O$_8$P$_2$SrZr (#12), on the lattice of BaZrP2O8 by r²SCAN => lowest optical phonon at the zone centre (negative if imaginary) -34.34 cm⁻¹, mean electronic relative permittivity 2.818, long-wavelength refractive index (mean over directions) 1.679
Cu$_2$LaZn$_2$ (#139), +1% biaxial strain in the (110) plane by r2SCAN+D3(BJ) => density of states within about 0.2 eV of the Fermi level 0.625 states/eV per atom, energy relative to the unstrained cell 0.543 meV/atom, mean in-plane stress, positive in tension 0.428 GPa
AuPd$_3$ (#139) by r²SCAN => Drude plasma energy (mean over directions) 5.170 eV, Drude plasma energy (in the basal plane) 5.367 eV, Drude plasma energy (along c) 4.752 eV, resistivity times mean free path, ρλ (mean over directions) 7.969 10⁻¹⁶ Ω m², resistivity times mean free path, ρλ (in the basal plane) 7.897 10⁻¹⁶ Ω m², resistivity times mean free path, ρλ (along c) 8.117 10⁻¹⁶ Ω m²
CaCu$_2$Zn$_2$ (#139) by PET-MAD-S 1.6 (machine-learned potential) => lowest optical phonon at the zone centre (negative if imaginary) 94.31 cm⁻¹
Pb$_3$Si$_3$Sn$_2$ (#38) by MACE-MPA-0 (machine-learned potential) => energy of formation 0.30 eV per atom
CsNbO$_3$ (#160) by r²SCAN => theoretical band gap 3.55 eV
CaF$_6$Mn (#148), +1.5% biaxial strain in the (0001) plane by PBEsol+DMFT => largest lasting moment of a d shell in the paramagnet 2.944 μB, largest instantaneous moment of a d shell 3.092 μB
L21 AlMnNi$_2$ by HISS => net moment 1.50 μB per atom
GeO$_4$Zr (#119) by r²SCAN => hole mass (harmonic mean over directions) 4.667 m_e
BeCuInSe$_3$ (#8), on the lattice of BeCuGaSe3 by HSE => theoretical band gap 1.70 eV
Ba$_2$CaF$_6$ (#71) by r²SCAN => mean electron mass 0.53 electron masses
AlIn$_2$P$_2$Sb (#164) by PET-MAD-S 1.6 (machine-learned potential) => elastic constant C44 28.67 GPa, Poisson's ratio (Hill average) 0.342, longitudinal speed of sound in a polycrystal 4.274 km/s, transverse speed of sound in a polycrystal 2.096 km/s, elastic Debye temperature 252.4 K